Calculated properties

| formula | symmetry | functional | result |
|---|---|---|---|
| RbAgPu2Br8 | P2/m, #10 | r2SCAN+rVV10 | average volume per atom 35.0 Å^3/atom |
| Ba3YIr2O9 | P-3m1, #164 | DFT (r2SCAN) | mean local plus induced spin moment per Ir atom 1.49 Bohr magnetons |
| PbHf(AsO4)2 | C2/m, #12 | DFT (r2SCAN) | occupation n_4s per As atom 0.5; DOS-weighted average of E − E_VBM over occupied As 4s states -8.43 eV; occupation n_4p per As atom 1.2; DOS-weighted average of E − E_VBM over occupied As 4p states -4.70 eV; occupation n_2p per O atom 5.0; DOS-weighted average of E − E_VBM over occupied O 2p states -2.42 eV |
| Ba2AlCr2F11 | P32 | r2SCAN+U shifted to the HSE06 gap | E_onset (direct absorption, α = 1/μm) 6.07 eV; calculated absorption onset relative to the band gap 1.37 eV; E_onset (direct absorption, α = 10/μm) 9.16 eV; absorption coefficient at 589 nm from direct transitions 0.00 per μm; theoretical maximum power conversion efficiency of a 0.5 μm thick solar cell from direct absorption 0.0 % |
| Y4Sb2PSe | P2/m | r2SCAN+rVV10 | plasma frequency 3.66 eV; r.m.s. Fermi speed 7.56 ×10⁵ m/s; figure of merit ρ0λ 27.9 ×10⁻¹⁶ Ω m²; min. plasma freq. 3.60 eV; maximum plasma frequency 3.72 eV; ρ × λ (best axis) 27.4 ×10⁻¹⁶ Ω m² |
| kappa-phase Zr9Mo4Co | - | DFT (r2SCAN) | interband contribution to ε2 at 0.5 eV 109; interband contribution to ε2 at 0.75 eV 79; interband contribution to ε2 at 1 eV 58; interband contribution to ε2 at 1.25 eV 45; interband contribution to ε2 at 1.5 eV 37; interband contribution to ε2 at 2 eV 28 |
| Sc2Ir12P7 | P-6, #174 | DFT (r2SCAN) | Fermi-level DOS projected onto Sc 3d orbitals (per eV per Sc atom) 0.43; Fermi-level DOS projected onto Ir 5d orbitals (per eV per Ir atom) 0.56; Fermi-level DOS projected onto P 3p orbitals (per eV per P atom) 0.17 |
| TiRuRhSb | I-4m2, #119 | DFT (r2SCAN) | occupation n_3d per Ti atom 2.8; band center ε_3d − EF of occupied Ti states -2.76 eV; occupation n_4d per Ru atom 7.6; band center ε_4d − EF of occupied Ru states -2.74 eV; occupation n_4d per Rh atom 8.4; band center ε_4d − EF of occupied Rh states -3.29 eV |
| Ag2MgAlS4 | I-4, #82 | DFT (r2SCAN) | electronic DOS at the Fermi energy 0.54 per eV per atom |
| BaCaMg | I4mm, #107 | DFT (r2SCAN) | unscreened free-electron (Drude) plasma energy 2.98 eV; lowest principal unscreened plasma frequency 2.63 eV; lowest-energy plasmon 8.25 eV; −Re(ε)/Im(ε) at a wavelength of 633 nm 0.91; solar absorptivity of the opaque material 36 %; T_lum (film thickness 10 nm) 51 % |
| Sr2IrGa2 | C2/m, #12 | DFT (r2SCAN) | closest Ir–Ga contact distance 2.50 Å; closest Sr–Ga contact distance 3.19 Å |
| Cs3CaNp3S8 | R-3m, #166 | r2SCAN+rVV10 | magnitude of the Np spin magnetic moment with spin-orbit coupling 3.04 Bohr magnetons; total spin magnetization with SOC 9.59 μB per formula unit |